bare cobalt (0001) substrate, gain peak (mostly the symmetric C-H stretch of CH3 bonded to C) in the infrared difference spectrum (after less before, reacting groups only, field normal to the surface, 20 cm-1 line width) of the step EtSH → SEt* + H* (EtSH dissociates at a bond to H), 0.8 nm² surface cell by r2SCAN+rVV10 (remark: not checked against measurements; the product may have lower forms) → IR intensity gain per cell, expressed as a single line of equal peak height 1.3 km/mol
bixbyite indium oxide (space group No. 206), substitutional N impurity at the O site paired with a substitutional Ga impurity at the In site, charge 0, spin 1/2, on the In site with 6 O at a mean 2.19 Å, about C1 symmetry, nucleus: N with 1 Ga at 2.00 Å and 3 In at 2.18 to 2.49 Å, part of the defect and with the most spin by DFT-HSE06 → smallest-magnitude principal value of the ¹⁴N hyperfine tensor -12.0 MHz, intermediate-magnitude principal value of the ¹⁴N hyperfine tensor -12.4 MHz, ¹⁴N hyperfine A-tensor eigenvalue with the largest absolute value 98.9 MHz, core contribution to A_iso(¹⁴N) -38.6 MHz
amorphous In-Ga-Zn-O (In:Ga:Zn = 1:3:2), O atom (neighbours Zn at 1.98 Å (which has 5 O), In at 2.05 Å (5 O), In at 2.14 Å (6 O), In at 2.21 Å (6 O)), quenched sample no. 6, free of defects by LAK ΔSCF on r2SCAN geometries (remark: not checked against measurements; a learned potential made the glass) → O 1s core-level binding energy shift relative to the O average in the defect-free film -0.22 eV
m-hafnium oxide, substitutional Sc impurity at the Hf site paired with a substitutional In impurity at the Hf site, charge -1, spin 1/2, about C1 symmetry, nucleus: Hf with 7 O at 2.02 to 2.28 Å, 4.63 Å from the atom with the most spin by r2SCAN on HSE06 geometries (remark: a lower, rearranged state exists) → local spin population from Voronoi analysis 0.002 electrons
clean (110) surface of In0.5Ga0.5As, recoil ejection of As from the surface, kick 25° from the outward normal at a random open azimuth to the As atom, which has 2 As-In and 1 As-Ga bonds to the surface and is outermost, 1.46 nm² cell at 0 K, one trajectory after a recoil of 7.719 eV by r2SCAN molecular dynamics → upward displacement of the As atom at 13.31 fs 0.53 Å, upward displacement of the As atom at 26.93 fs 1.01 Å, upward displacement of the As atom at 46.17 fs 1.57 Å, upward displacement of the As atom at 65.87 fs 2.04 Å, upward displacement of the As atom at 91.4 fs 2.56 Å, upward displacement of the As atom at 119.95 fs 3.05 Å
CH3CH2OH* decomposition to CH3CHOH* and H* on the (111) face of iridium carrying 3.1 acetylacetonate groups per square nanometer, 1.61 nm² cell, acac: acetylacetonate by RPBE//rev-vdW-DF2 (remark: the layer has a lower arrangement that the search missed; the search may have missed a lower arrangement of the layer; the reactant is unbound in this method, so this means little) → transition-state energy relative to the adsorbed reactant 1.03 eV
a parallel bilayer of GaSe-type GaTe sliding from AbbA BccB to AbbA CaaC stacking, sites lettered from the bottom, anions in capitals by DFT (LDA) (remark: not checked against measurements) → monolayer C11^2D 65.7 N/m, monolayer C12^2D 15.0 N/m
hydroxylated α-cristobalite SiO2(101) (single silanols, 4.9 OH/nm²), band of the Hf-O stretch of O bonded to Hf and Zn (mixed with the motion of the slab's own bonds; one mode per cell) at the reacting site after the step Hf-O-H* + ZnEt2 → Hf-O-ZnEt* + C2H6 (earlier: HfCl4 binds at O-H and loses Cl as HCl, then H2O replaces the grafted group's Cl with OH, releasing HCl (three times)), 1.6 nm² surface cell by DFT-PBEsol (remark: not checked against measurements; another conformer than in r2SCAN+rVV10; the product may have lower forms; less sure, as it couples to atoms that were held; rough, from few k-points) → IIR per cell (in-plane, x + y) 15 km/mol
Si2H6 adsorbed on F-precovered Rh(111) with 11.9 F atoms per nm², supercell area of 1.01 nm² by rev-vdW-DF2 (remark: an adsorbed state may be short-lived; it may split as it lands) → net Bader charge of the adsorbate 0.79 e, adsorbate-induced work function change -1.28 eV, ω_max of the adsorbate (harmonic) 2222 cm-1
silicon (Si) (space group No. 227), Ni_i at the Frank partial (vacancy type), Burgers vector 1/3⟨111⟩, line along ⟨110⟩, fault plane (111), core structure: 5/7 ring, with every atom fourfold, one defect per 15.4 Å of line by HSE06 on r2SCAN geometries (remark: the same calculation in r2SCAN missed its lab check) → defect–dislocation interaction energy at defect charge q = 0, with attraction counted as positive 0.66 eV
Ga vacancy near the Al2O3/Ga-terminated GaAs(001) interface, interface 1 (Al2O3 on the upper cation-terminated (001) face of GaAs), 6.1 Å into GaAs, bonded to 4 As by DFT-r2SCAN (remark: one site in one model; not converged with the cell's size; a broken-symmetry spin state; the same calculation in HSE06 missed its lab check) → effective U for charge state -2 0.40 eV
amorphous HfO2 on amorphous Al2O3, O atom (bonded to 3 Al at 1.75 to 1.95 Å; 2.4 Å from the defect's centre; 4.5 Å into the amorphous Al2O3 from the other interface) at interstitial H (charge -1; 4.7 Å into the amorphous Al2O3 from the interface) in a stack by r2SCAN ΔSCF on HSE06 geometries (remark: atoms' shifts narrowly missed their lab check; one small model of the interface) → O 1s core-level shift (CLS) referenced to the same atom in the defect-free cell 0.14 eV
amorphous In-Ga-Zn-O (In:Ga:Zn = 1:1:4), Ga atom (with a share of the trapped electrons; neighbours O at 1.89, 1.91 and 1.94 Å; nearest metal Zn at 2.56 Å; 1.51 Å from the defect) at an O vacancy with one H 2.1 Å away (charge -1; as H on metal; the missing O was bonded to 1 Ga and 2 Zn; the metals nearest to the vacant site are Ga at 1.5 Å, Zn at 1.6 Å, Zn at 1.9 Å, Ga at 3.3 Å and Zn at 3.4 Å) by DFT-r2SCAN (remark: such values missed their lab check; a learned potential made the glass; it may ionize in a larger cell; metals trap two of the electrons, and in HSE06 such forms are almost never as stable as charge +1) → ⁷¹Ga QCC (C_Q) -16.9 MHz, electric-field-gradient (EFG) asymmetry η 0.53
missing oxygen atom with 2 added fluorine atoms near the interface of o-Hf0.5Zr0.5O2(100) on a-Al2O3, a-Al2O3 side of interface 1, d = 0.7 Å by TASK (remark: one site in one model; the glass itself may hold the carrier; involves a charge at which the stack's own anions bond to each other; the same calculation in HSE06 missed its lab check) → CTL (+2/0) relative to the o-Hf0.5Zr0.5O2 VBM 0.67 eV
amorphous In-Ga-Zn-O (In:Ga:Zn = 1:4:1), Ga atom (bonded to 5 O; 3.62 Å from the defect) at an O vacancy (charge +2; the missing O was bonded to 3 Ga; nearest metals Ga at 2.4 Å, Ga at 2.8 Å, Ga at 2.9 Å, Ga at 3.2 Å and Ga at 3.3 Å) by HSE06 on r2SCAN geometries (remark: such values missed their lab check; a learned potential made the glass; includes a lasting rearrangement of the glass) → ⁷¹Ga QCC (C_Q) -16.0 MHz
hexagonal gallium nitride, Ga interstitial paired with a substitutional B impurity at the Ga site, charge 0, spin 1/2, about Cs symmetry, nucleus: Ga with 3 N at 1.94 to 1.95 Å and 1 B at 2.00 Å, 2.99 Å from the atom with the most spin by PBEsol on HSE06 geometries (remark: the isotropic part lacks core polarization) → gallium-69 contact hyperfine constant 691 MHz, ⁶⁹Ga anisotropic hyperfine parameter b (A∥ = a + 2b) 41.7 MHz